DFT results

At the DFT-r2SCAN level, the (111) surface of AcPb3 in Pm-3m shows a surface formation energy of 0.52 J/m^2.